Task: estimate the HSE06 with spin-orbit coupling where it matters, averaged at 300 K, over all directions result for ZnSiAs2 [Pmc21] (carriers: holes).
Answer: average hole effective mass (HSE06) 0.32 m_0

Q: What does GGA-PBEsol give for ThB4 [P4/mbm]?
A: The electrical resistivity of a square nanowire 8 nm wide at room temperature is 13.7 uOhm cm.

Q: What does r²SCAN+rVV10 give for Ag2 Te17(11-1) [C2]?
A: The surface energy is 0.3 J m-2.

Task: estimate the r²SCAN result for Re3CoO [P-3m1].
Answer: volume 13 Å³ per atom

Q: What does r²SCAN give for the (100) face of dibarium trisilicate (Ba2Si3O8) [P21]?
A: The surface energy is 0.8 J m-2.

Task: estimate the r²SCAN result for Li2MgSiO4 [I-4].
Answer: modulus of rigidity 51 GPa and tensile modulus 130 GPa

Q: What does r²SCAN+rVV10 give for α-tetraarsenic tetrasulfide?
A: The net magnetization is 0.0 μB/atom.

Q: What does r²SCAN+rVV10 give for cubic antiperovskite Ba3SnO(100)?
A: The surface energy is 0.8 J m-2.

Task: estimate the r²SCAN+rVV10 result for Ba3 Ge2 La2 Se4 [P63/mmc].
Answer: energy width of the hyperbolic regime 0.25 eV, C*_ab 9, CIELAB lightness 58, color coordinate a* 8, b* (yellowness/blueness) 5 and lowest plasma energy ħω_p over all polarisations 0.17 eV

Task: estimate the r²SCAN+rVV10 result for Al1 Li1 P2 S6(2-1-12) [P-31c].
Answer: surface energy 0.5 J m-2

Q: What does r²SCAN give for Al8 Na2 Zn9 [R-3m]?
A: The formation enthalpy is 0.0 eV atom⁻¹.

Task: estimate the r²SCAN result for Ge1 Zr2 [I4/mcm].
Answer: volume 20 Å³ per atom

Q: What does r²SCAN give for N5 Zr6(131) [C2/m]?
A: The WF is 2.6 eV.

Q: What does r²SCAN give for Ga1 La1 Li2 S4(001) [I-42m]?
A: The surface energy is 0.6 J m-2.

Task: estimate the r²SCAN+rVV10 result for Ge1 Mg2 Pd2 Te1 [P-4m2].
Answer: net magnetization 0.0 μB/atom

Q: What does r²SCAN give for Al3 Co2 Pt1 [P-3m1]?
A: The modulus of rigidity is 102 GPa and the tensile modulus is 257 GPa.